compound	symmetry	case	theory	remark	result
h-boron nitride	P6<sub>3</sub>/mmc	B antisite on the N site, at the measured lattice, charge +1, spin 1/2, about C1 symmetry, nucleus: N with 3 B at 1.44 to 1.47 Å, 2.81 Å from the atom with the most spin	HSE06	the state is in doubt	p contribution to the site's PAW-sphere spin magnetisation 0.026 electrons
Mg/W co-doped orthorhombic Pbcn HfO<sub>2</sub> with 3.12% Mg and 3.12% W on the cation sites	-	stress-free, one quasi-random Hf30MgWO64 cell	HSE06 on r2SCAN+rVV10 geometries	not checked against measurements	highest occupied level relative to that of the polar Pca2_1 phase, aligned at the anions -0.33 eV; CBM relative to the polar Pca21 phase's CBM, anion-aligned 0.27 eV
elemental ruthenium	P6<sub>3</sub>/mmc	in biaxial tension in (11-20), equal strains in the plane, free along its normal	r²SCAN	-	biaxial elastic modulus M at small strain 708 GPa
α-quartz silicon(IV) oxide	-	Zr-on-Si substitution paired with a Hf-on-Si substitution, charge +1, spin 1/2, about C1 symmetry, nucleus: Hf with 4 O at 1.90 to 2.08 Å, part of the defect, 2.08 Å from the atom with the most spin	PBEsol on HSE06 geometries	-	local spin population from Voronoi analysis -0.004 electrons